PbAmI4 [C2/m] by r2SCAN+rVV10 -> V/N 43 Å³/atom